Computed values

Cd1 Ru2 Ti6 Zn3 in I4mm; DFT-r2SCAN; calculated band gap 0.00 eV
Mo1 Zn4 in Im-3m; DFT-HSE06 (remark: doubtful); volume 22.5 Å3/atom
Cu1 Ga1 Pd1 Ru1 in Pmmm; PET-OMAD-S (machine-learned potential); bulk modulus 189 GPa
1T-tantalum diselenide, under uniaxial strain of +2% in the [1-100] direction, other dimensions fixed; rev-vdW-DF2 (remark: without LO-TO splitting); highest Γ-point phonon frequency 255 cm⁻¹
Ag3 V1 in Pm-3m; SevenNet-l3i5 (machine-learned potential); min. optical phonon freq. at Γ (imag. as negative) 93.33 cm⁻¹
LaYCu4 in F-43m; DFT-PBEsol; Drude plasma energy ħω_p averaged over directions 4.015 eV; orientationally averaged ρλ figure of merit 9.500 10⁻¹⁶ Ω m²; Hill-averaged Poisson ratio 0.367; longitudinal wave velocity of the polycrystalline aggregate 3.974 km/s; transverse sound velocity v_t of the polycrystalline aggregate 1.822 km/s; θ_D^el 237.6 K
Mg1 S5 Zn4 in I-4m2; r2SCAN+rVV10; volume 19.9 Å3/atom
Br2 S2 Zr1 in C2/m, -1% equibiaxial strain in (001); r2SCAN+D3(BJ)-ATM; volume 26.3 Å3/atom
Ag2 Cd1 S1 Se3 Si1 in Cm; DFT-PBEsol; volume 24.0 Å3/atom
strontium arsenide in P-3m1; WC (remark: doubtful: it relaxed to a cell whose proportions differ from the given one's by over 8%); elastic stiffness coefficient c13 31.65 GPa; elastic stiffness coefficient c33 23.14 GPa; elastic stiffness coefficient c44 29.48 GPa; Hill-averaged Poisson ratio 0.311; longitudinal wave velocity of the polycrystalline aggregate 3.134 km/s; transverse sound velocity v_t of the polycrystalline aggregate 1.642 km/s
Ag2ScInS4 in I-4, +2.4% shear strain between [001] and [100]; vdW-DF-C09; energy relative to the unstrained structure 0.399 meV per atom; tangential stress 0.231 GPa
Al1 Co1 Mn1 Ta1 in F-43m, at 1.5 GPa; DFT-r2SCAN; min. optical phonon freq. at Γ (imag. as negative) 217.0 cm⁻¹; average lattice thermal conductivity at room temperature 27.53 W/(m K); average lattice thermal conductivity of the isotopically pure crystal at room temperature 27.53 W/(m K)